Simulation summary

Crystal, System, Method, Remark, Weakening of adsorption relative to the clean surface (positive if weaker) [eV]
Rh(C2H4)2(acac) adsorbed on Rh(211) precovered with 7.9 NH per nm², "1.78 nm² cell, acac: acetylacetonate", RPBE//rev-vdW-DF2, the same calculation in rev-vdW-DF2 missed its lab check on clean surfaces; it binds differently on the clean surface, 0.53